Computed values

Within the study of adsorption in HSE06 (starting from r2SCAN's structures), the (010) surface of BaSiN2 (space group Cmce) is found to have a hybrid-DFT (HSE06) adsorption energy for *O of 1.30 eV, a hybrid-DFT (HSE06) adsorption energy for *S of -0.60 eV and an E_ads(O) − E_ads(S) (HSE06) of 1.90 eV.

Within the study of adsorption in HSE06 (starting from r2SCAN's structures), the (11-2) surface of Hf5ZrN4 (space group C2/m) is found to have a hybrid-DFT (HSE06) adsorption energy for *O of -2.67 eV.

Within the study of adsorption in HSE06 (starting from r2SCAN+rVV10's structures), a (001)-oriented surface of ThSnSe (space group P4/nmm) is found to have a hybrid-DFT (HSE06) adsorption energy for *O of 0.49 eV.

A (112̄0)-oriented surface of ZnAlAsSe (space group R3m) was studied in the study of adsorption in HSE06 (starting from r2SCAN+rVV10's structures), where its hybrid-DFT (HSE06) adsorption energy for *O equals 0.25 eV.

Within the study of adsorption in HSE06 (starting from r2SCAN's structures), a (100)-oriented surface of MgCdSn₂P₄ (space group I4̄) is found to have a hybrid-DFT (HSE06) adsorption energy for *O of -0.18 eV, a hybrid-DFT (HSE06) adsorption energy for *S of -0.97 eV and an E_ads(O) − E_ads(S) (HSE06) of 0.79 eV.

Within the study of adsorption in HSE06 (starting from r2SCAN+rVV10's structures), a (112̄0)-oriented surface of CuPt-ordered GaAs₀.₅P₀.₅ (space group R3m) is found to have a hybrid-DFT (HSE06) adsorption energy for *O of 0.88 eV, a hybrid-DFT (HSE06) adsorption energy for *S of 0.00 eV and an E_ads(O) − E_ads(S) (HSE06) of 0.88 eV.

A (100)-oriented surface of Be₂SnSiP₄ (space group I4̄) was studied in the study of adsorption in HSE06 (starting from r2SCAN's structures), where its hybrid-DFT (HSE06) adsorption energy for *O equals -1.16 eV, its hybrid-DFT (HSE06) adsorption energy for *S equals -1.62 eV and its E_ads(O) − E_ads(S) (HSE06) equals 0.46 eV.

Within the study of adsorption in HSE06 (starting from r2SCAN's structures), a (100)-oriented surface of TaV₅C₄ (space group C2/m) is found to have a hybrid-DFT (HSE06) adsorption energy for *O of -2.437 eV.

Within the study of adsorption in HSE06 (starting from r2SCAN's structures), a (110)-oriented surface of K₅(CN₂)₃ (space group Im3̄m) is found to have a hybrid-DFT (HSE06) adsorption energy for *O of 1.991 eV.

A (101̄0)-oriented surface of Ti₄SiN₃ (space group P6₃/mmc) was studied in the study of adsorption in HSE06 (starting from r2SCAN's structures), where its hybrid-DFT (HSE06) adsorption energy for *O equals -1.455 eV.

Within the study of adsorption in HSE06 (starting from r2SCAN's structures), a (112)-oriented surface of Pd₄Se (space group P4̄2₁c) is found to have a hybrid-DFT (HSE06) adsorption energy for *O of 1.79 eV.

Within the study of adsorption in HSE06 (starting from r2SCAN+rVV10's structures), the (11-20) surface of ScInTe3 (space group R3m) is found to have a hybrid-DFT (HSE06) adsorption energy for *O of 0.20 eV, a hybrid-DFT (HSE06) adsorption energy for *S of -0.51 eV and an E_ads(O) − E_ads(S) (HSE06) of 0.707 eV.

A (121)-oriented surface of platinum monosulfide (PtS) (space group P4₂/m) was studied in the study of adsorption in HSE06 (starting from r2SCAN+rVV10's structures), where its hybrid-DFT (HSE06) adsorption energy for *O equals 1.63 eV, its adsorption energy E_ads of CO calculated with the HSE06 hybrid functional equals -1.81 eV and its atomic oxygen adsorption energy minus CO adsorption energy with the HSE06 hybrid functional equals 3.44 eV.

Within the study of adsorption in HSE06 (starting from r2SCAN+rVV10's structures), a (102)-oriented surface of ordered Mg₀.₂₅Zn₀.₇₅Te (space group I4̄2m) is found to have a hybrid-DFT (HSE06) adsorption energy for *O of 1.59 eV, a hybrid-DFT (HSE06) adsorption energy for *S of 0.45 eV and an E_ads(O) − E_ads(S) (HSE06) of 1.15 eV.

The (0001) surface of Ta2GaC MAX phase (space group P63/mmc) was studied in the study of adsorption in HSE06 (starting from r2SCAN's structures), where its hybrid-DFT (HSE06) adsorption energy for *O equals -2.538 eV.

Within the study of adsorption in HSE06 (starting from r2SCAN's structures), the (130) surface of BeHf6N4 (space group Cmcm) is found to have a hybrid-DFT (HSE06) adsorption energy for *O of -3.134 eV.